{"formula": "trigonal Cu₄K₃RbTe₄", "sg": "P3̄m1", "xc": "DFT (r2SCAN)", "total magnetic moment per atom [μB per atom]": 0.0}